Simulation summary

crystal; symmetry; theory; bulk modulus [GPa]
monoclinic NaCaAlTeO6; P21, monoclinic; r2SCAN+rVV10; 173
hexagonal Ba2AgBiTe; P63/mmc, hexagonal; r2SCAN+rVV10; 37
Sc2AlSb3O12; P21/c; r2SCAN+rVV10; 204
Sr3AsI3; I4132; DFT-r2SCAN; 19
hexagonal Ti2ON; P63/mmc, hexagonal; DFT-r2SCAN; 255
rhombohedral Ti9Ta11Sn2Ge6C16; R-3m, rhombohedral; DFT-PBEsol; 207
rhombohedral K2CaHgF6; R3, rhombohedral; DFT-r2SCAN; 40
monoclinic Mn3Pd6Pb; C2/m, monoclinic; DFT-r2SCAN; 139
L12 TiRh3; -; DFT-r2SCAN; 253
Ta10Te5Se13; Cmc21; r2SCAN+rVV10; 64
LuMn2SiN; Cmcm; DFT-r2SCAN; 136
full-Heusler Fe2NbAl; Fm-3m; DFT-r2SCAN; 225
triclinic Gd3Y5O12; P1, triclinic; DFT-r2SCAN; 146
CaFe4B4; P42/n; DFT-r2SCAN; 157
orthorhombic BaZnAs2; Pnma, orthorhombic; r2SCAN+rVV10; 52
triclinic Sc4Cr5Re2O28; P1, triclinic; r2SCAN+rVV10; 16
monoclinic Rh2Mo3O12; C2/c, monoclinic; r2SCAN+U; 35
tetragonal Rb2ScCuP2; P-4m2, tetragonal; r2SCAN+rVV10; 33
tetragonal Mg4Co2Rh5P6; I4/mmm, tetragonal; DFT-r2SCAN; 167
tetragonal Sc4SiTe4; I4/m, tetragonal; DFT-r2SCAN; 41
cubic BaPbAlSbO6; F-43m, cubic; DFT-r2SCAN; 166
Cu3Au-type ZrIr3; -; DFT-r2SCAN; 290
tetragonal V4WSi3; I4/mcm, tetragonal; DFT-r2SCAN; 219
Ca3TeSe2; P63/mmc; r2SCAN+rVV10; 49